According to PBE+D3(BJ), W2MoReS8 (P-6m2) (+1% biaxial strain in the (0001) plane) has a V/N of 17 Å³ per atom.
According to MACE-MPA-0 (machine-learned potential), the tantalum palladium silicide Ta3PdSi4 (Pm, monoclinic) (remark: doubtful: it relaxed to a cell whose proportions differ from the given one's by over 8%) has a V/N of 15 Å³ per atom.
At the rev-vdW-DF2 level, ordered W0.25Mo0.75Se2 (Pmm2, orthorhombic) ((010) biaxial strain, ε = -1.5%) shows a V/N of 20 Å³ per atom.
According to MACE-MPA-0+D3(BJ) (machine-learned potential), La2ZnSiO6 (P4/mmm, tetragonal) has a V/N of 11 Å³ per atom.